rhombohedral zirconium platinum carbide Zr$_{3}$Pt$_{2}$C$_{2}$(0001) slab (space group R$\bar{3}$m, #166), sites: 2 by the study of adsorption in the RPA (on RPBE's orbitals and structures) -> energy of CO on one atom less that at its best other site, in the RPA 0.42 eV
Pt3Ag (space group Cmmm), (110) surface by the study of adsorption in the RPA (on RPBE's orbitals and structures) -> energy of CO on one atom less that at its best other site, in the RPA -0.17 eV
trigonal Mg-Ir-Sn compound MgIr$_{2}$Sn$_{2}$(11$\bar{2}$0) slab (space group P$\bar{3}$m1, #164), sites: 2 by the study of adsorption in the RPA (on RPBE's orbitals and structures) -> energy of CO on one atom less that at its best other site, in the RPA -0.57 eV
Rh2InPb3 (space group Fmm2), (001) surface, sites: 2 by the study of adsorption in the RPA (on RPBE's orbitals and structures) -> energy of CO on one atom less that at its best other site, in the RPA -0.07 eV
orthorhombic calcium palladium antimonide Ca$_{2}$Pd$_{2}$Sb(211) slab (space group Immm, #71), sites: 2 by the study of adsorption in the RPA (on RPBE's orbitals and structures) -> energy of CO on one atom less that at its best other site, in the RPA -0.08 eV